Simulation summary

## AlPd6Ba2P (space group R-3m, #166)
DFT-r2SCAN results
density of states at the Fermi level: 0.10 per eV per atom

## Pd2NpSi2 (space group I4/mmm, #139)
DFT-r2SCAN results
density of states at the Fermi level: 0.56 per eV per atom